Calculated properties

We ran DFT (PBEsol) on VMnCo4Ga2 in R-3m, #166 and found that its volume per atom is 11.4 Å³/atom. We ran MACE-MPA-0 (machine-learned potential) on Nb3Fe in P4/mmm (remark: without LO-TO splitting) and found that its highest phonon wavenumber at q = 0 (without LO–TO splitting) is 250 cm^-1.